- HfRuNiZn (Pmmm): DFT (r2SCAN) density of states within about 0.4 eV of the Fermi energy 0.249 states/eV per atom
- ordered YHf0.5Zr0.5N2 (P2/m): DFT (LDA) (remark: doubtful) density of states within about 0.4 eV of the Fermi energy 0.265 states/eV per atom
- D022 VAl3, Sr substituting for vanadium, 1-in-9 replacement: hybrid DFT (HSE06) density of states within about 0.4 eV of the Fermi energy 0.185 states/eV per atom
- SrPdZnGa2 (I-4m2): DFT (r2SCAN) density of states within about 0.4 eV of the Fermi energy 0.454 states/eV per atom
- Ta2Ru3Co3 (P4mm): TPSS density of states within about 0.4 eV of the Fermi energy 1.094 states/eV per atom
- La2Rh4InSn3 (P-4m2), neutral In interstitial, 30-atom cell: hybrid DFT (HSE06) density of states within about 0.4 eV of the Fermi energy 0.432 states/eV per atom
- Fe3Ir (Fm-3m), Co substituting for Fe (next to 8 Fe), 1-in-24 replacement: DFT (r2SCAN) density of states within about 0.4 eV of the Fermi energy 0.401 states/eV per atom, DOS spin polarization near EF -27.14 %, net magnetic moment of the simulation cell (spin only) 76.14 μ_B, largest on-site spin moment 3.119 μ_B
- Sr2Pd3AgBi4 (P-4m2), neutral Pd-on-Bi antisite defect (site 3 of 3), periodic cell with 30 atoms: vdW-DF-cx density of states within about 0.4 eV of the Fermi energy 0.504 states/eV per atom
- Sc4Rh2CoZn (R-3m), Ag substituting for Rh, 1-in-8 replacement: hybrid DFT (HSE06) density of states within about 0.4 eV of the Fermi energy 0.403 states/eV per atom
- Y4AsSe3 (Pm-3m), Lu substituting for Y (next to 2 As and 4 Se), 1-in-16 replacement: hybrid DFT (HSE06) density of states within about 0.4 eV of the Fermi energy 0.394 states/eV per atom
- FeRh2In (Fm-3m), Ag substituting for Rh, 1-in-16 replacement: DFT (PBEsol) density of states within about 0.4 eV of the Fermi energy 0.963 states/eV per atom, DOS spin polarization near EF -69.50 %, net magnetic moment of the simulation cell (spin only) 32.42 μ_B, largest on-site spin moment 3.253 μ_B
- Hf4Co7Ge6 (Im-3m), Cd substituting for Ge, 16.7% Cd: DFT (PBEsol) density of states within about 0.4 eV of the Fermi energy 0.563 states/eV per atom
- HfZr2Ni3Ga3 (Amm2): MS-B86bl density of states within about 0.4 eV of the Fermi energy 0.443 states/eV per atom
- VMoPtNi (Pmmm), Ti substituting for vanadium, 1-in-8 replacement: DFT (PBEsol) density of states within about 0.4 eV of the Fermi energy 0.850 states/eV per atom
- La2AgZn4Ge3 (P-4m2): DFT (r2SCAN) density of states within about 0.4 eV of the Fermi energy 0.262 states/eV per atom
- Ni3GeS2Se2 (C2), Cu substituting for Ni (site 2 of 2), 1-in-12 replacement: DFT (PBEsol) density of states within about 0.4 eV of the Fermi energy 0.726 states/eV per atom
- Sr3MgAg8 (Cm), neutral vacant Ag site (site 2 of 4), periodic cell with 36 atoms: optB88-vdW density of states within about 0.4 eV of the Fermi energy 0.494 states/eV per atom
- Ta4VMoC4 (P-1), neutral vacant C site (next to 1 Mo, 3 Ta and 2 V), periodic cell with 30 atoms: DFT (PBEsol) density of states within about 0.4 eV of the Fermi energy 0.450 states/eV per atom
- D022 NbAl3 (I4/mmm): MS2 density of states within about 0.4 eV of the Fermi energy 0.169 states/eV per atom
- Sc6SnSe5 (C2/m): DFT (r2SCAN) density of states within about 0.4 eV of the Fermi energy 0.545 states/eV per atom
- Mg4As3 (I-43d), Pb substituting for Mg, 1-in-16 replacement: DFT (LDA) density of states within about 0.4 eV of the Fermi energy 0.487 states/eV per atom
- SrCu (P6_3/mmc), Zn substituting for Cu (site 2 of 2), 1-in-16 replacement: HISS (remark: doubtful) density of states within about 0.4 eV of the Fermi energy 0.496 states/eV per atom
- Ru3Rh (P6_3/mmc), Cu substituting for Ru, 1-in-18 replacement: DFT (r2SCAN) density of states within about 0.4 eV of the Fermi energy 0.908 states/eV per atom
- La8Ge3Se5 (R-3m), neutral vacant Se site (site 3 of 3), periodic cell with 32 atoms: DFT (PBEsol) density of states within about 0.4 eV of the Fermi energy 0.451 states/eV per atom